DFT results

Mg4SnS5 (Immm) by PBEsol → lowest optical-branch frequency at the BZ center (negative for an imaginary mode) 83.68 cm^-1
tetragonal Mg-Nb-Ni compound MgNb2Ni3 (P4/mmm) by HSE06 → lowest optical-branch frequency at the BZ center (negative for an imaginary mode) 95.15 cm^-1
BaSbO3 (R-3), -2.25% biaxial strain in the (11-20) plane, other dimensions held by SevenNet-0 (machine-learned potential) → lowest optical-branch frequency at the BZ center (negative for an imaginary mode) 47.29 cm^-1
orthorhombic GaCuSeTe (I2_12_12_1), +2.4% isotropic strain within the (100) plane by r2SCAN → lowest optical-branch frequency at the BZ center (negative for an imaginary mode) 61.71 cm^-1
orthorhombic lutetium orthoniobate (LuNbO4) (Cmc2_1) by r2SCAN → lowest optical-branch frequency at the BZ center (negative for an imaginary mode) 70.74 cm^-1, ⟨ε∞⟩ 4.712, orientationally averaged refractive index in the long-wavelength limit 2.171
β-anhydrous oxalic acid, at p = 1 GPa by r²SCAN+D3(BJ) → lowest optical-branch frequency at the BZ center (negative for an imaginary mode) 88.78 cm^-1
monoclinic CaBaC4N4S4 (C2) by PET-OMAD-S (machine-learned potential) → lowest optical-branch frequency at the BZ center (negative for an imaginary mode) 33.08 cm^-1
KTlS (P21/m) by PBEsol → lowest optical-branch frequency at the BZ center (negative for an imaginary mode) 46.03 cm^-1, ⟨ε∞⟩ 5.849, orientationally averaged refractive index in the long-wavelength limit 2.418
monoclinic Ag-Sc-Pd compound Ag2ScPd2 (C2/m) by PET-MAD-S 1.6 (machine-learned potential) → lowest optical-branch frequency at the BZ center (negative for an imaginary mode) 104.1 cm^-1
Sn4SSe3 (Pmmm) by PET-MAD-S 1.6 (machine-learned potential) → lowest optical-branch frequency at the BZ center (negative for an imaginary mode) -107.6 cm^-1
monoclinic scandium indium selenide (ScInSe3) (P2_1/m) by r2SCAN → lowest optical-branch frequency at the BZ center (negative for an imaginary mode) 26.60 cm^-1, ⟨ε∞⟩ 6.629, orientationally averaged refractive index in the long-wavelength limit 2.575
trigonal In6PSb5 (P3m1) by PBEsol → lowest optical-branch frequency at the BZ center (negative for an imaginary mode) 22.45 cm^-1, average κL at 300 K 6.874 W/m-K, lattice thermal conductivity perpendicular to the c axis at 300 K 7.500 W/m-K, isotopically pure lattice thermal conductivity κ_pure at 300 K, averaged over x, y and z 6.896 W/m-K
triclinic Cu2SrSiS3Se (P1), -0.8% isotropic strain within the (001) plane by r2SCAN → lowest optical-branch frequency at the BZ center (negative for an imaginary mode) 43.07 cm^-1, ⟨ε∞⟩ 6.009, orientationally averaged refractive index in the long-wavelength limit 2.451
tetragonal lanthanum ruthenium zinc carbide (LaRu2Zn2C) (P4/mmm) by PET-OMAD-S (machine-learned potential) → lowest optical-branch frequency at the BZ center (negative for an imaginary mode) -48.88 cm^-1
CuGeF6 (P-1) by PBEsol → lowest optical-branch frequency at the BZ center (negative for an imaginary mode) 102.4 cm^-1
In2S3 (R-3c), -3% biaxial strain in the (11-20) plane by PBEsol+D3 → lowest optical-branch frequency at the BZ center (negative for an imaginary mode) 57.61 cm^-1
hexagonal ruthenium tungsten phosphide (RuWP2) (P6_3/mmc) by PBEsol → lowest optical-branch frequency at the BZ center (negative for an imaginary mode) 96.90 cm^-1
monoclinic Zn2Be2TeSe3 (Pm), +2% isotropic strain within the (100) plane by PBEsol → lowest optical-branch frequency at the BZ center (negative for an imaginary mode) 52.58 cm^-1, ⟨ε∞⟩ 7.119, orientationally averaged refractive index in the long-wavelength limit 2.668
cubic manganese monogermanide (MnGe) (P2_13) by r2SCAN → lowest optical-branch frequency at the BZ center (negative for an imaginary mode) 112.8 cm^-1
rhombohedral scandium indium carbide (Sc2InC) (R-3m) by r2SCAN → lowest optical-branch frequency at the BZ center (negative for an imaginary mode) 84.74 cm^-1, 300 K lattice-scattering resistivity in the basal plane 14.00 μΩ cm, phonon-limited electrical resistivity ρc at 300 K 249.0 μΩ cm, electron-phonon coupling constant λ 0.238, electronic mean free path at T = 300 K 14.19 nm
monoclinic Sn2Pb2Se2TeS (Cm), uniaxially strained by -1.6% along [010] by PET-OMAD-S (machine-learned potential) → lowest optical-branch frequency at the BZ center (negative for an imaginary mode) 33.92 cm^-1
tetragonal Pt-Li compound Pt5Li (P4/mmm) by r2SCAN → lowest optical-branch frequency at the BZ center (negative for an imaginary mode) 41.44 cm^-1
tetragonal Au-Mg compound AuMg4 (I4/mmm) by PET-MAD-S 1.6 (machine-learned potential) (remark: doubtful: it relaxed to a cell whose proportions differ from the given one's by over 8%) → lowest optical-branch frequency at the BZ center (negative for an imaginary mode) 85.18 cm^-1
trigonal BTe (P-3m1) by LDA → lowest optical-branch frequency at the BZ center (negative for an imaginary mode) 92.59 cm^-1